Task: estimate the r2SCAN on HSE06 geometries result for an interstitial Ti atom in GaAs (gallium(III) arsenide) (charge +2, spin 1, about C3v symmetry, nucleus: As with 4 Ga at 2.38 to 2.47 Å, 5.05 Å from the atom with the most spin, mean of 3 alike).
Answer: quadrupole coupling eQVzz/h of ⁷⁵As 50.9 MHz and net spin on the atom (in its Voronoi cell) -0.002 electrons